First-principles data

TASK on r²SCAN geometries predicts that Hf-doped SnO₂ (P42/mnm, 6.25% of Sn sites substituted, 1.7×10²¹ cm⁻³) (neutral dopants on a regular lattice, r2SCAN cell of the dopant-free crystal, SOC off) (remark: not checked against measurements) has a ratio of doped to pristine conduction band velocity where E_F would lie with one electron per dopant, corrected for the array's zone folding of 0.97, an unfolded conduction-band spectral weight at the Fermi level expected for one electron per dopant of 94 %, a relative Hf weight in conduction-band states at the one-electron-per-dopant filling level of 0.9 % and a wavefunction weight of the undoped conduction band on the replaced atom, at the nominal Fermi level for one electron per impurity atom of 3.3 %.
RPBE on r²SCAN geometries gives nickel diffusion via vacancies in TaSi₂ (tantalum disilicide) (No. 180) (Ta-site substitutional–vacancy pair, vacancy also on the Ta site) (remark: not checked against measurements) a vacancy–solute binding energy, positive for attraction of 0.07 eV.
r²SCAN+rVV10 gives monoclinic (P21/c) Hf0.5Zr0.5O2 with Ga on 6.25% of the cation sites and compensating vacancies on 1.56% of the O sites (clamped to the polar phase's (111) plane at -2% biaxial strain, in its own lowest orientation, one quasi-random Hf15Zr15Ga2O63 cell) (remark: the monoclinic phase is strongly distorted) a mean BEC of Ga of 3.42 e, a mean BEC of Hf of 5.16 e, a mean BEC of Zr of 5.26 e and a mean BEC of O of -2.59 e.
r²SCAN+rVV10//rev-vdW-DF2 predicts that the elementary step NH₂* + O* → NH* + OH* on hexagonal MoSi₂(101̄1) with Si termination (remark: not checked against measurements) has a ΔE of reaction with adsorbates at infinite separation of 0.51 eV.
RPBE on r²SCAN geometries predicts that an Ru atom inserted into amorphous Pd₈₀Si₂₀ (seeded in the largest open-volume sites and relaxed, site-averaged) (remark: not checked against measurements; a learned potential made the glass) has an E_sol (ref. bulk Ru) of 1.49 eV.
PBE0-D3(BJ)//ωB97X-D3(BJ) predicts that the product complex for the gas-phase ligand-exchange reaction NbBr₅ + Al(CH₃)₂Cl → NbBr₄Cl + Al(CH₃)₂Br (calculated as a singlet) (remark: not checked against measurements) has an enthalpy relative to the separated reactants at 298 K of -87.4 kJ/mol.
rev-vdW-DF2 gives In_2 cluster on the clean m-HfO₂(1̄11) surface (most stable configuration found, no reaction with the surface) (remark: the same calculation in r2SCAN+rVV10 missed its lab check) an energy gain per atom on clustering of isolated adatoms (positive if clustering is favourable) of 0.27 eV, an adatom detachment energy (one atom, final state an isolated adatom) of 0.54 eV and a mean adsorption energy per atom relative to free atoms (positive = exothermic) of 1.59 eV.
harmonic transition-state theory on RPBE//rev-vdW-DF2 gives the reaction N2H4* → NH2NH* + H* on Ir(111) precovered with 3.9 NH per nm² (1.03 nm² cell) (remark: the layer has a lower arrangement that the search missed; the search may have missed a lower arrangement of the layer) a log10 of the rate constant of the forward reaction in s⁻¹ at 200 °C of 3.9, a log10 of the rate constant of the forward reaction in s⁻¹ at 300 °C of 5.3, a log10 of the rate constant of the forward reaction in s⁻¹ at 400 °C of 6.3 and a log10 of the site-normalized backward rate constant in s⁻¹ at unit coverages, 300 °C of 8.7.
HSE06 on r²SCAN+rVV10 cells predicts that am-SnO₂ (remark: a learned potential made the glass) has a calculated E_LUMO − E_HOMO, including tail states of 2.26 eV.
PBEsol ΔSCF on r²SCAN+rVV10 geometries gives a surface Mo atom (bonded to H and 10 Mo, and to C of the adsorbate; level with the adsorbate-free surface's top heavy atom; one of 4 alike) beside intact adsorbed HfCp2Me2 on pristine molybdenum (110) substrate (surface coverage 0.89 nm⁻²) (remark: its lab check passed, but had no case like this; partly dissociated, with a bond stretched by over 18%; at best metastable, as a reacted form is lower) a Mo 3d5/2 core-electron binding energy (CEBE) from E_F on a scale anchored to one measured line of 227.73 eV and an E_B(Mo 3d5/2) − E_B(substrate Mo 3d5/2) of -0.17 eV.
r²SCAN+rVV10//rev-vdW-DF2 predicts that the bond-breaking step that turns adsorbed SiH₃I into adsorbed SiH₃ plus iodine adatom on Ni/Si-terminated NiSi(111) (remark: not checked against measurements) has a ΔE of reaction with adsorbates at infinite separation of -1.51 eV.
r²SCAN+rVV10 gives one triplet O2 molecule in PSG with a 1:8 P:Si atomic ratio (modeled as Si₃₂P₄O₇₄) (remark: not checked against measurements; the glass is a bond-switching model; the search can miss sites where the gas takes an electron or reacts) a median E_a for permeation (highest transition state on the easiest route through the glass vs. the free gas, n = 5 cells) of 0.54 eV, a ZPVE-corrected permeation energy barrier (top of the easiest percolation path through the glass, free gas taken as zero, median over 5 cells) of 0.59 eV, a 5-cell median of the bottleneck energy on the easiest diffusion path through the glass, relative to the most stable site of 0.83 eV and a diffusion barrier height ΔE‡ + ΔZPE (highest point of the easiest path through the glass minus the lowest site, median of 5 cells) of 0.86 eV.
optB88-vdW//r²SCAN+rVV10 predicts that the reaction FC6H4NH2 → C6H5FN* + H* (by N-H scission, opening one of the surface's Si-N bonds) on amorphous Si₃N₄ with surface densities of 4.3 NH₂ and 4.3 NH per nm² (cell footprint 1.16 nm²) (remark: r2SCAN+rVV10 missed its lab check on barriers; a lower path may exist; its edge-sharing tetrahedra may be unusually reactive; one patch of a glass that a learned potential made; the adsorbed and transition states count from slightly different forms of the surface; the slab has a lower form) has a ΔE‡ (from the adsorbed state) of 1.59 eV.
transition-state theory on optB88-vdW//r²SCAN+rVV10 (no better than guessing on published processes) predicts that the initial uptake of bis(cyclopentadienyl)cobalt after the inhibitor (dimethylamino)trimethylsilane (100 Pa; a full layer wherever it stays) on bare Co(0001) vs. a-SiO₂ (4.1 OH/nm²) (under 10 Pa of precursor) (remark: r2SCAN+rVV10 missed its lab check on sticking probabilities; first steps on ideal surfaces, not a film's selectivity; one patch of a glass that a learned potential made; the slab has a lower form; this approach missed its lab check on selectivity; uptake on Co(0001) may be too high; uptake on SiO2 is rough) has a log10 of the uptake rate ratio of Co(0001) to SiO₂ at 150 °C of 30.9 and a log10 of the uptake rate ratio of Co(0001) to SiO₂ at 250 °C of 26.1.
r2SCAN gives a Ga atom (bonded to 5 O; to 4 O without the defect; 2.50 Å from the defect) at interstitial H (charge -1; as a hydroxyl; nearest metals Ga at 2.4 Å, Ga at 2.4 Å, Ga at 2.5 Å, Ga at 2.5 Å and Ga at 2.6 Å) in a-GaZnO (Ga:Zn = 2:1) (remark: not checked against measurements; a learned potential made the glass; metals trap two of the electrons, and in HSE06 such forms are almost never as stable as charge +1; without the cell's charged background, about 0.2 eV higher per unit of positive charge; with the core hole its sign may differ) a Ga 1s binding energy shift without final-state effects, relative to the Ga average in the defect-free film of -0.15 eV and an initial-state ΔBE(Ga 1s) vs. the same atom without the defect of -0.45 eV.
B2GP-PLYP-D3(BJ)//ωB97X-D3(BJ) predicts that the gas-phase ion-pair formation e⁻ + Mg(OEt)2 → Mg(OEt)⁻ + OEt⁺ (rearranged) + e⁻ (remark: not checked against measurements) has a thermodynamic threshold (T = 0 K) of 9.18 eV.
r2SCAN gives an O atom (bonded to 4 In; to 3 In without the defect; 3.67 Å from the defect) at interstitial H (charge +1; as a hydroxyl; nearest metals Zn at 2.6 Å, In at 2.7 Å, Zn at 2.8 Å, In at 2.9 Å and In at 3.2 Å) in amorphous In-Zn oxide (In:Zn = 5:1) (remark: such values missed their lab check; a learned potential made the glass) a NQCC C_Q for ¹⁷O of 3.93 MHz and an EFG tensor asymmetry of 0.55.
r2SCAN predicts that the recoil ejection of H from the surface of amorphous SiO2 with 4.1 Si-CH3 per nm² (primary knock-on atom H in the topmost position, 1 H–C bond to the slab, directed along the normal toward vacuum, 1.45 nm² cell, 0 K) (remark: a learned potential made the glass) has an initial length of the H–C bond to the surface of 1.09 angstrom, a q_Bader of the kicked H (before the kick) of 0.05 e and an average Bader charge on the bonded C neighbours prior to recoil of -0.78 e.
HSE06 predicts that magnesium substituting for zirconium in polar orthorhombic zirconium dioxide (Δμ_i = 0 for all elements, relative to the elemental phases) (remark: a hybrid suits this metal reservoir poorly; not checked against measurements) has a formation energy with the Fermi level at midgap of 4.38 eV, an equilibrium charge state for a mid-gap Fermi level of -2 e, a defect formation energy ΔH_D,q (q = 0, E_F = E_V) of 7.08 eV and a defect formation energy ΔH_D,q (q = -2, E_F = E_V) of 9.90 eV.
r²SCAN+rVV10 on r²SCAN geometries gives an extra Li atom in amorphous La2Si2O7 (charge +1, Fermi level at mid-gap, mean over cells' lowest sites) (remark: not checked against measurements; a learned potential made the glass; the glass settled further in some cells) an E_sol (ref. bulk Li) of -2.54 eV and a solution energy relative to an isolated Li atom of -4.17 eV.
PBEsol (partly with r²SCAN force constants) + T-matrix and Boltzmann transport predicts that phosphorus substituting for boron in zinc-blende boron nitride (N_defect = 1e20 cm^-3, charge state +2, free-carrier scattering omitted) (remark: the same calculation in r2SCAN missed its lab check on dopants that give free carriers; the defect's scattering is probably a little low) has a κ_L (300 K, defect IFC perturbation only) of 764 W/(m·K).
r2SCAN gives Ti at the Σ13 (320)[001] symmetric tilt grain boundary in fcc Cu (substituting on the most open Cu site, one solute atom per 0.69 nm²) (remark: this method missed its lab check) an impurity segregation energy with respect to the substitutional position in bulk Cu (negative = attractive) of -0.57 eV.
RPBE at r²SCAN's lattice predicts that interstitial hydrogen paired with a gallium-site vacancy in InGaZnO₄ (IGZO) (No. 10) (Ga and Zn ordered in rows, charge -2, Cs symmetry, local vibrational mode: the 3rd highest of 3, a bend or wag of H across its bond to O) has a harmonic frequency of 816 cm-1.
HSE06 gives vanadium substituting for tantalum in B-tantala (No. 15) (remark: this method missed its lab check on levels) a luminescence band width at room temperature for capture of an electron by the defect with charge 0 of 0.81 eV.